{"compound": "c-boron nitride", "system": "Sn dopant on a B site, μ_i = μ_i(pure element) for every species", "method": "rev-vdW-DF2 with HSE06 band edges", "remark": "not converged with the cell's size; not checked against measurements", "E_form (E_F at midgap) [eV]": 10.95, "q minimizing the formation energy E_f(q) at E_F = E_g/2 above the VBM [e]": 1}
{"compound": "zinc-blende aluminum monophosphide", "system": "Ti dopant on an Al site, μ_i = μ_i(pure element) for every species", "method": "r2SCAN with HSE06 band edges", "remark": "not checked against measurements", "E_form (E_F at midgap) [eV]": 0.70, "q minimizing the formation energy E_f(q) at E_F = E_g/2 above the VBM [e]": 1}